W2NbTaO8 [No. 6], [001] axis strained by +3%, remaining dimensions unchanged; r²SCAN; average nearest-neighbor distance 2.009 angstrom; minimum first-shell distance around Nb 2.048 angstrom; longest Nb–neighbour distance in the first coordination sphere 2.095 angstrom